Formula, Space group, Functional, Result, experiment
CaSc2O4, Pmmn, r2SCAN meta-GGA, ρ 3.42 g/cm³; energy above the convex hull of competing phases 70 meV per atom; cohesive energy 6.69 eV per atom, CaSc2O4 (Pnma): density = 3.89 g/cm³
RbBiSiS4, "P21/c, monoclinic", r²SCAN+rVV10, calculated direct gap E_g^dir 2.36 eV, -
Bi2NiMnO6 (bismuth nickel manganese oxide), "P21/c, monoclinic", r²SCAN+rVV10, formation energy per atom -1.6 eV per atom, -
Ca2Ga3Ge(111) surface, "Pmm2, orthorhombic", r2SCAN meta-GGA, surface formation energy 0.8 J/m², -